Calculations on Cu2Ag3Zn7 (P2/m) with r2SCAN yield a 450 nm reflectance of 71 %, a 550 nm reflectance of 72 %, a 633 nm reflectance of 75 % and a 650 nm reflectance of 76 %.
With r2SCAN, we obtain for Ni8Si2As (C2/m) a 450 nm reflectance of 47 %, a 550 nm reflectance of 53 %, a 633 nm reflectance of 56 % and a 650 nm reflectance of 56 %.